AgGaTeSe (space group Cc) / r2SCAN+rVV10 / vibrational free energy (50 K): 22 meV/atom / vibrational free energy (100 K): 15 meV/atom / vibrational free energy (200 K): -13 meV/atom / vibrational free energy (298 K): -52 meV/atom / vibrational free energy (600 K): -215 meV/atom / vibrational free energy (1000 K): -492 meV/atom